DFT results

BiNbO$_4$ [Cc] by r2SCAN => volumetric mass density 5.57 g cm⁻³, cohesive energy of the solid 5.54 eV atom⁻¹; vs measured: BiNbO4 (phase not stated): density = 7.297 g/cm³ (from XRD lattice parameters)
HfFe$_3$ [R$\bar{3}$m] by r2SCAN => average volume per atom 14 A^3/atom
Pd$_3$B$_2$ [P6$_3$/mmc] by r2SCAN => volumetric mass density 9.50 g cm⁻³, formation energy ΔE$_{cp}$ relative to the most competing phases 236 meV atom⁻¹, cohesive energy of the solid 4.95 eV atom⁻¹, electronic density of states at the Fermi level N(E$_F$) 0.33 per eV per atom
CaPd$_5$C$_3$ [P$\bar{3}$] by r2SCAN => heat of formation -0.1 eV atom⁻¹